MgZn2O3 (C222_1, No. 20), calcium substituting for magnesium, on 1 of 8 sublattice sites
functional: r²SCAN+D3(BJ)
substitution energy: -0.07 eV

Hf2PtS2TeSe3 (Cm, No. 8)
functional: rev-vdW-DF2
remark: doubtful: the gap is so narrow that the bands may be inverted
mean electron effective mass: 0.88 m_e

Au8Sn (I4/mmm, No. 139), bismuth substituting for tin, on 1 of 8 sublattice sites
functional: DFT (PBEsol)
density of states within about 0.4 eV of the Fermi level: 0.326 states/eV per atom

Mo3N2 (C2/c, No. 15), neutral vacant molybdenum site, 30-site supercell
functional: r²SCAN+SOC
density of states within about 0.4 eV of the Fermi level: 0.538 states/eV per atom